DFT (r2SCAN) gives Al2RhRu in P4/mmm, no. 123 a ruthenium electric field gradient (Vzz) of -5.85 ×10²¹ V/m², a (Vxx − Vyy)/Vzz at the Ru site of 0.00, a Ru NQCC (absolute value) of 65.1 MHz, a highest pure quadrupole resonance frequency of ruthenium of 19.5 MHz, a rhodium electric field gradient (Vzz) of 5.32 ×10²¹ V/m² and a (Vxx − Vyy)/Vzz at the Rh site of 0.00.
r2SCAN+U+rVV10 gives MnYCl6 in C2, no. 5 an yttrium electric field gradient (Vzz) of 3.60 ×10²¹ V/m², a (Vxx − Vyy)/Vzz at the Y site of 0.40, a manganese electric field gradient (Vzz) of 5.39 ×10²¹ V/m², a (Vxx − Vyy)/Vzz at the Mn site of 0.05, a Mn NQCC (absolute value) of 43.0 MHz and a highest pure quadrupole resonance frequency of manganese of 12.9 MHz.